Simulation summary

B3LYP-D4/C-PCM with no outer waters run on [Zn(C6H4O2)(H2O)4] dissolved in water, octahedral, singlet, ligand bound by 2 phenolic O; ligand, in any protonation state: catecholate finished: bond length from Zn to the ligand's phenolic O = 2.015 Å, shortest Zn–OH2 bond length = 2.167 Å, longest Zn–OH2 bond length = 2.252 Å